Computed values

[r2SCAN+U] La₂Cu(SeO₃)₄ (P2₁/c): net magnetization = 0.0 μ_B/atom
[r2SCAN+U] CoNbF₆ (cobalt niobium fluoride) (I4/m): net magnetization = 0.0 μ_B/atom
[r2SCAN+rVV10] Bi₂IrO₇ (bismuth iridium oxide) (P2₁/c): net magnetization = 0.0 μ_B/atom
[r2SCAN+rVV10] cadmium tin arsenide (R3̄m): net magnetization = 0.0 μ_B/atom
[r2SCAN+rVV10] LaZnSiSb (P21): net magnetization = 0.0 μ_B/atom
[r2SCAN+U] RbVO2 (Ima2): net magnetization = 0.0 μ_B/atom
[r²SCAN] Ni₂CrS₄ (nickel chromium sulfide) (Imma): net magnetization = 0.3 μ_B/atom
[r2SCANh] indium vanadate-V: net magnetization = 0.0 μ_B/atom
[r²SCAN] Ru₅PdGa₆ intermetallic (Immm): net magnetization = 0.0 μ_B/atom
[r2SCAN+rVV10] ordered NiSb₀.₅P₀.₅ (Pmma): net magnetization = 0.0 μ_B/atom
[HSE06] Fe2Nb4O13 (C2/m): net magnetization = 0.0 μ_B/atom
[r2SCAN+rVV10] S (R-3): net magnetization = 0.0 μ_B/atom
[r²SCAN] CoBe₃O (cobalt beryllium oxide) (P4̄m2): net magnetization = 0.0 μ_B/atom
[r²SCAN] SmCr₂Si₂ (samarium chromium silicide) (I4/mmm) (remark: 4f moments left out): net magnetization = 0.0 μ_B/atom
[r2SCAN+rVV10] rhombohedral antimony selenide (R3̄m): net magnetization = 0.0 μ_B/atom
[r²SCAN] Ca₃Y₂Sb₄ (calcium yttrium antimonide) (Pna2₁): net magnetization = 0.0 μ_B/atom
[r2SCAN+U] NiGaO3 (Pnma) (remark: the magnetic order is undecided): net magnetization = 0.1 μ_B/atom
[r²SCAN] praseodymium trihydride (C2/m) (remark: 4f moments left out): net magnetization = 0.0 μ_B/atom
[r2SCAN+rVV10] ZnIn2SnO6 (Pcca): net magnetization = 0.0 μ_B/atom
[r²SCAN] Ti₂TcO₆ (titanium technetium oxide) (Pbcn): net magnetization = 0.0 μ_B/atom
[r2SCAN+rVV10] selenium dioxide (Cccm): net magnetization = 0.0 μ_B/atom
[r²SCAN] Li₇O₂ (lithium oxide) (I4/mmm) (remark: the magnetic order is undecided): net magnetization = 0.1 μ_B/atom
[r²SCAN] MnFe₂ intermetallic (Fd3̄m): net magnetization = 1.6 μ_B/atom
[r2SCAN+U] Na4LiMnOF5 (R3m): net magnetization = 0.0 μ_B/atom